| formula | space group | method | remark | mixing enthalpy with respect to Fm3̄m ZrN and Fm3̄m ZrC [meV atom⁻¹] |
|---|---|---|---|---|
| CN₃Zr₄ | Pm3̄m, #221 | rVV10 | doubtful: it includes the strain energy of another functional's geometry | -29.23 |
| CNZr₂ | P4/mmm, #123 | DFT-LDA | doubtful: it includes the strain energy of another functional's geometry | -43.97 |
| C₃NZr₄ | Pm3̄m, #221 | PW91 | - | -39.49 |